Formula	Space group	Case	Method	Remark	Result	lab value
ScNbN2	P4/mmm	(110) surface	r2SCAN+rVV10	-	E_vac − E_F 2.40 eV	-
Cd31MoSe32	Pm-3m	-	DFT (r2SCAN)	-	mean atomic volume 22.9 Å3/atom	-
ordered NiGe0.125Si0.875 (1-10) surface	P-1	non-spin-polarized	DFT (r2SCAN)	-	E_vac − E_F 4.57 eV	-
Rb4SrI6 (11-20) surface	R-3c	-	r2SCAN+rVV10	-	ionization potential 5.78 eV	-
Ba3Sc2O6	I4/mmm	-	hybrid DFT (HSE06)	-	calculated lowest direct bandgap 3.41 eV; calculated band-gap energy (incl. SOC) 3.41 eV	-
Zr2ZnAs (100) surface	P21/m	-	PET-MAD, on structures that it relaxed and DFT didn't	on (100), C next to Zr, O to Zn and Zr	dissociation barrier of adsorbed CO (MLIP, on MLIP-relaxed structures) 0.21 eV	-
PmS2	P21/c	start: r²SCAN	G0W0 from r2SCAN	4f levels left out	minimum direct G0W0 band gap (r2SCAN starting point) 2.15 eV; E_g,dir − E_g (G0W0 on r2SCAN) 0.74 eV	-
KCuF4	I4/mcm	-	r2SCAN+U	-	ρ 3.24 g/cm^3; energy above the lowest-energy combination of other phases 42 meV/atom	-
Co25Ru4	I-43m	dilute Pt solute	DFT (r2SCAN)	-	solution enthalpy ΔH_sol of platinum -0.56 eV; enthalpy of solution of Pt at saturation -0.09 eV; ΔV_rel(Pt) 4.0 Å^3	-
Sm2MgS4	Fd-3m	-	the study of doping limits (r2SCAN, against HSE06's band edges)	-	E_CBM − E_pin for n-type doping -0.79 eV; p-type doping limit above the VBM 0.95 eV; doping limit (lesser of n-type and p-type) -0.79 eV	-
Pd4InAs	Pmc21	-	DFT (r2SCAN)	-	enthalpy of formation -0.45 eV per atom	-
MgCdSn2P4	I-4	(100) surface	r2SCAN+rVV10	-	γ_surf 0.89 J/m2	-
Zn2SiS4	I-42m	(101) surface	DFT (r2SCAN)	-	ionization potential 6.54 eV	-
ordered FeGa0.25Al0.75	P4/mmm	-	DFT (r2SCAN)	-	calculated VBM–CBM gap 0.00 eV	-
(H3O)4AgHfF12	P-1	-	hybrid DFT (HSE06)	-	calculated VBM–CBM gap 2.35 eV	-
hafnium trisulfide (HfS3)	P21/m	-	r2SCAN+D4	-	ρ 5.52 g/cm^3; energy above the lowest-energy combination of other phases -32 meV/atom	density 5.7 g/cm³
BiIn3Se2	I4/mmm	(110) surface	RPBE	-	γ_surf 0.07 J/m2	-
Ti6MoRh5	Cmmm	-	DFT (r2SCAN)	-	calculated VBM–CBM gap 0.00 eV	-
Sc4Ti3O12	R-3	(0001) surface, on: anion	DFT (r2SCAN)	-	H adsorption energy at an anion site 0.67 eV	-
alpha-GeSe	Pnma	-	r2SCAN+D4	-	exfoliation energy (E_exf) 26.8 meV Å⁻²; exfoliation energy without dispersion correction 13.38 meV Å⁻²	-
Pd4AuCd3	Pmmm	(001) surface	DFT (r2SCAN)	-	γ_surf 1.19 J/m2	-
CaPdF6	R-3	-	hybrid DFT (HSE06)	-	calculated VBM–CBM gap 4.49 eV	-
UPd2Al3	P6/mmm	-	DFT (r2SCAN)	-	root-mean-square Fermi speed ⟨v_F²⟩^(1/2) 5.88 10⁵ m/s; plasma frequency along the a axis 3.42 eV; plasma frequency for light polarized along b 3.42 eV; ħω_p,c 4.52 eV	-
CaPtAl6	P4/mmm	(100) surface	DFT (r2SCAN)	-	γ_surf 1.21 J/m2	-
iron disilicide (FeSi2)	Cmce	-	DFT (PBEsol)	-	elastic shear modulus 137 GPa; elastic modulus (E) 333 GPa	Young's modulus 205 GPa
CuZn(OH)3Cl	P21/m	-	r2SCAN+U+rVV10	-	maximum local magnetic moment 0.72 μB; net magnetization 0.00 T; energy of the lowest non-ferromagnetic order relative to the ferromagnetic state -1 meV per magnetic atom	-
Ir3Zn5 (100) surface	Cmmm	-	DFT (r2SCAN)	-	E_vac − E_F 4.14 eV	-
SrCaYBiO6	P-1	-	HSEsol	-	mean atomic volume 13.9 Å3/atom	-
Zr3TaN4	R-3m	-	DFT (r2SCAN)	-	enthalpy of formation -1.71 eV per atom	-
potassium disilicate (K2Si2O5)	C2/c	(201) slab	DFT (r2SCAN)	-	γ_surf 0.72 J/m2	-
Ac3CoO6	Cmc21	-	r2SCAN (on a learned potential's structures, which DFT didn't relax again where its forces were small, with any size correction from that potential's own relaxations)	-	copper interstitial migration energy along the most favorable pathway 0.632 eV	-
TaMoN	P4/nmm	-	DFT-LDA	-	bulk modulus 345 GPa	-